| Compound | Space group | System | Theory | Remark | Result |
|---|---|---|---|---|---|
| zinc-blende GaAs | F4̄3m, no. 216 | (Si_As + Si_As) complex, charge 0, atom: As with 4 Ga at 2.43 to 2.47 Å, 4.0 Å from the defect | HSE06 ΔSCF on r²SCAN geometries | such values missed their lab check; the ground state's spin is unsure; one k-point can split like atoms by about 0.3 eV; less sure, as charge may have moved towards the hole | As 3d XPS chemical shift relative to the defect-free host -0.22 eV |
| amorphous In-Ga-Zn oxide (In:Ga:Zn = 3:2:1) | - | In atom (bonded to 4 O and 1 H; to 5 O without the defect; 1.86 Å from the defect) at interstitial H (charge -1; as H on metal; nearest metals Zn at 1.7 Å, In at 1.8 Å, In at 2.6 Å, In at 3.3 Å and Ga at 3.7 Å) | r²SCAN | not checked against measurements; a learned potential made the glass; usually not the lowest form at this charge; without the cell's charged background, about 0.2 eV higher per unit of positive charge; with the core hole its sign may differ | In 1s XPS binding energy shift (initial-state approximation) referenced to the mean of all In sites in the defect-free film 0.11 eV; initial-state In 1s core-level shift (CLS) from the same atom's binding energy in the pristine structure 0.14 eV |